A (11-20) slab of Y<sub>5</sub>N (R-3m) (5.2 Å film) was studied in DFT-PBEsol, where its WF equals 2.95 eV.
Ca5Pt2 (C2/c) was studied in r²SCAN+SOC, where its computed band gap equals 0.00 eV.
Within vdW-DF3-opt2, a (010) slab of ZrPdSn (Pnma) (6.8 Å film) (remark: doubtful: it includes the strain energy of another functional's geometry) is found to have a surface energy γ of 1.63 J/m^2.
Within HISS, Mg<sub>6</sub>Ir<sub>2</sub>Ag (P-3m1) is found to have a computed band gap of 0.00 eV.
Within DFT (r2SCAN), a (001) slab of Rh<sub>6</sub>Zn<sub>5</sub>B (Immm) (6.1 Å film) is found to have a surface energy γ of 1.75 J/m^2.
W substituting for K in KTaO3 (Pm-3m) (1 in 8) was studied in mTASK (remark: doubtful: the moment doesn't fit the electron count, so bands are partly filled on this k-mesh), where its total spin moment m<sub>s</sub> of the cell equals 3.741 μ_B and its maximum local spin moment equals 3.234 μ_B.
Within hybrid DFT (HSE06), a (010) slab of CsSnFBr<sub>2</sub> (P2<sub>1</sub>/m) (13.1 Å film) is found to have a mean distance to the closest neighbouring atom of 2.511 Å, a film thickness t from the outermost nuclear positions of 11.78 Å and a closest atom–atom distance of 2.026 Å.
Bromine substituting for iodine in ThCs2I6 (P-3m1) (1 in 18) was studied in r²SCAN+rVV10+SOC (remark: doubtful: it includes the strain energy of another functional's geometry), where its substitutional energy equals -0.54 eV.
Within vdW-DF, Mo<sub>2</sub>Fe (Fmmm) (remark: doubtful: the cells may differ in a second way, such as a distortion that only some of them made, so their differences needn't come from the stated change) is found to have a density of states N(E) averaged over approximately E<sub>F</sub> ± 0.4 eV of 1.037 states/eV per atom.
Within r²SCAN+D3(BJ), a neutral Se vacancy (site 1 of 8) in Hf2ZrTiSe8 (P3m1) (36-atom cell, from the pure elements) is found to have a formation energy E<sub>f</sub> of 4.06 eV.
Within PBEsol+D3(BJ), the Vac<sub>Ba</sub><sup>0</sup> defect in BaMgLa<sub>2</sub>O<sub>5</sub> (Immm) (45-atom cell) is found to have a total spin moment m<sub>s</sub> of the cell of 2 μ_B and a maximum local spin moment of 0.112 μ_B.
Ge substituting for Ti (site 2 of 2) in D024 TiPt3 (P63/mmc) (1 in 12) was studied in DFT (r2SCAN), where its density of states N(E) averaged over approximately E<sub>F</sub> ± 0.4 eV equals 0.489 states/eV per atom.
Within GAM, the Vac<sub>Zr</sub><sup>0</sup> defect (site 1 of 3) in Zr<sub>3</sub>Ta<sub>2</sub>Ti<sub>3</sub>Si<sub>8</sub> (Pm) (32-atom cell, from the pure elements) (remark: doubtful: it includes the strain energy of another functional's geometry) is found to have a formation energy E<sub>f</sub> of 5.32 eV.
Within DFT-PBEsol, a (010) slab of HgZn<sub>4</sub>S<sub>3</sub>Te<sub>2</sub> (Cm) (6.1 Å film) is found to have an electron affinity of 3.83 eV.
A (100) slab of YScIn<sub>2</sub>N<sub>4</sub> (I-4m2) (7.1 Å film) was studied in vdW-DF3-opt1, where its E<sub>vac</sub> − E<sub>VBM</sub> equals 4.15 eV.
Within HSE06+SOC, TlSn<sub>2</sub>Br<sub>5</sub> (Fmmm) is found to have a computed widest gap in the density of states around E<sub>F</sub> of 3.099 eV and a computed HOMO-LUMO gap of 3.099 eV.
Within DFT (r2SCAN), an isolated sheet of TiP<sub>2</sub>O<sub>6</sub>F<sub>2</sub> (P-3) (1 layer) (remark: doubtful: it includes the strain energy of another functional's geometry) is found to have a formation energy from the elements of -2.79 eV atom⁻¹.
Cd<sub>3</sub>PI<sub>3</sub> (Pm) was studied in r²SCAN+rVV10, where its computed widest gap in the density of states around E<sub>F</sub> equals 1.729 eV and its computed HOMO-LUMO gap equals 1.729 eV.
Within DFT (r2SCAN), the Ir<sub>i</sub><sup>0</sup> defect in Ir<sub>2</sub>Cu<sub>3</sub>Al<sub>5</sub> (C2/m) (30-atom cell) is found to have a density of states N(E) averaged over approximately E<sub>F</sub> ± 0.4 eV of 0.308 states/eV per atom.
Cl substituting for F in Rb2NaTiF6 (Fm-3m) (1 in 24) was studied in r²SCAN+D3(BJ), where its DOS spin polarization near E<sub>F</sub> equals 100 %, its total spin moment m<sub>s</sub> of the cell equals 4 μ_B and its maximum local spin moment equals 0.782 μ_B.
Within DFT (r2SCAN), a (100) slab of NpAs<sub>2</sub> (P4/nmm) (3.9 Å film) is found to have a density of states N(E) averaged over approximately E<sub>F</sub> ± 0.2 eV of 0.864 states/eV per atom, a DOS spin polarization near E<sub>F</sub> of 59.40 % and a maximum local spin moment of 3.348 μ_B.
Within DFT (LDA), the Vac<sub>S</sub><sup>0</sup> defect in HfTaSSe<sub>3</sub> (P3m1) (24-atom cell) is found to have a density of states N(E) averaged over approximately E<sub>F</sub> ± 0.4 eV of 0.344 states/eV per atom.
Within hybrid DFT (HSE06), the Vac<sub>Ge</sub><sup>0</sup> defect in ScRu<sub>2</sub>Ge<sub>2</sub> (I4/mmm) (25-atom cell) is found to have a density of states N(E) averaged over approximately E<sub>F</sub> ± 0.4 eV of 0.339 states/eV per atom.
A (100) slab of CdHg<sub>4</sub>STe<sub>4</sub> (Imm2) (4.5 Å film) was studied in DFT-PBEsol, where its E<sub>vac</sub> − E<sub>VBM</sub> equals 5.17 eV.
Within DFT-PBEsol, the As<sub>Te</sub> defect in BeCu<sub>2</sub>SnTe<sub>4</sub> (I-4) (1 in 16) is found to have a computed HOMO-LUMO gap of 0.000 eV.
Within DFT (r2SCAN), a (11-20) slab of Pb<sub>4</sub>CdS<sub>3</sub>Se<sub>2</sub> (R3m) (6.2 Å film) (remark: doubtful: the cell's symmetry or starting geometry may have kept it from a lower structure) is found to have an E<sub>vac</sub> − E<sub>VBM</sub> of 4.83 eV.
The Ni<sub>Ru</sub> defect in YRuP (P-62m) (1 in 9) was studied in MACE-MPA-0 (machine-learned potential), where its substitutional energy equals 0.24 eV.
Within r²SCAN+rVV10, Li substituting for V in Ta2VO6 (P42/mnm) (1 in 4) (remark: not the ground state) is found to have a total spin moment m<sub>s</sub> of the cell of 8 μ_B and a maximum local spin moment of 2.051 μ_B.
Within DFT (r2SCAN), the Hf<sub>Ta</sub> defect in Ba<sub>3</sub>MgTa<sub>2</sub>O<sub>9</sub> (P-3m1) (1 in 6) is found to have a total spin moment m<sub>s</sub> of the cell of 1 μ_B and a maximum local spin moment of 0.129 μ_B.
CsCaSbCl6 (P312) was studied in DFT-PBEsol, where its bulk elastic modulus equals 13 GPa.
Within MS0, a (110) slab of Ti<sub>2</sub>CrAg (P4/mmm) (4.3 Å film) is found to have a WF of 4.03 eV.
PtAu (Cmmm) was studied in r²SCAN+SOC, where its density of states N(E) averaged over approximately E<sub>F</sub> ± 0.2 eV equals 0.539 states/eV per atom and its mean Fermi speed equals 6.650 10⁵ m/s.